DFT results

Ni5SZn in #123 | r²SCAN | electronic density of states at the Fermi level N(EF): 0.26 per eV per atom
V12Rh3Pt in Pmmm | r²SCAN | electronic density of states at the Fermi level N(EF): 0.72 per eV per atom
MgNSc3 in #6 | r²SCAN | electronic density of states at the Fermi level N(EF): 0.65 per eV per atom
BiCo6Sc12 in #204 | r²SCAN | electronic density of states at the Fermi level N(EF): 0.38 per eV per atom
LaPd10Pt2 in #69 | r²SCAN | electronic density of states at the Fermi level N(EF): 1.13 per eV per atom
AlBa2S4 in #11 | r2SCAN+rVV10 | electronic density of states at the Fermi level N(EF): 0.078 per eV per atom
Al5NbZr6 in #10 | r²SCAN | electronic density of states at the Fermi level N(EF): 0.69 per eV per atom
HfNb2Ge in Cmcm | r²SCAN | electronic density of states at the Fermi level N(EF): 0.54 per eV per atom
B4LaMn in #55 | r²SCAN | electronic density of states at the Fermi level N(EF): 0.24 per eV per atom
As3Co2Mn3Ru in #38 | r²SCAN | electronic density of states at the Fermi level N(EF): 0.48 per eV per atom
Co2Ni2Pt7 in #2 | r²SCAN | electronic density of states at the Fermi level N(EF): 0.79 per eV per atom
La2Pt3Sn5 in Cmc21 | r²SCAN | electronic density of states at the Fermi level N(EF): 0.23 per eV per atom